Computed values

| Crystal | Symmetry | Theory | Energy of mixing from BaAu2GeS2Se2 and BaAu2SiS2Se2 in the P21212 structure [meV/atom] |
|---|---|---|---|
| Ba2Au4SiGeS4Se4 | P2 | HSE | 0.371 |